* La2MnZnAs2Se2 (P-4m2, no. 115): GGA-PBEsol (remark: not the ground state) electronic density of states near the Fermi level (within about 0.4 eV) 0.655 states/eV per atom, largest local magnetic moment (spin contribution) 3.210 Bohr magnetons, magnetocrystalline anisotropy energy E_MCA (positive favors an easy axis) -0.041 meV atom⁻¹, magnetocrystalline anisotropy energy per unit volume (positive values favor an easy axis) -0.311 MJ/m³, element-resolved orbital moment for the most magnetic element 0.054 Bohr magnetons
* Ti3MnS6 (R-3, no. 148): GGA-PBEsol calculated density 4.002 g/cm³, mean nearest-neighbour distance 2.372 Å, a-axis lattice constant 5.784 Å, lattice constant c 16.80 Å, ⟨d_NN⟩ (Mn site, 6-fold coordination) 2.353 Å
* LaPtPdIn2 (P4/nmm): TASK (remark: doubtful) electronic density of states near the Fermi level (within about 0.2 eV) 0.587 states/eV per atom
* HgBe6Te7 (I-4m2): GGA-PBEsol volume 23.7 Å3/atom
* C20Br14N4 (P-1, no. 2), external pressure of 3 GPa: HSE06+D3 volume 16.9 Å3/atom
* rock-salt indium phosphide (Fm-3m, no. 225), uniaxially strained by +0.8% along [110]: r²SCAN electronic density of states near the Fermi level (within about 0.2 eV) 0.508 states/eV per atom, Fermi velocity averaged over the Fermi surface 6.944 10⁵ m/s, E_strained − E_unstrained 0.500 meV atom⁻¹, uniaxial stress σ (positive in tension) 0.951 GPa
* CrMn3P4 (Pm, no. 6): r²SCAN electronic density of states near the Fermi level (within about 0.2 eV) 0.352 states/eV per atom, near-E_F spin polarization -18.42 %, largest local magnetic moment (spin contribution) 2.137 Bohr magnetons
* ThSeF2 (Pmmn, no. 59): HSE calculated E_gap 3.45 eV